[rev-vdW-DF2] bare CoSi2(111), ending in a Si-Co-Si trilayer, ordered monolayer of the thiol C18H38S (R-SH → RS* + ½ H2, R = octadecyl), 5.47 molecules per nm², 2 per cell (remark: this kind of calculation missed its lab check): monolayer height, measured from the uncoated surface's highest atom to the molecules' highest atom with H omitted = 20.6 Å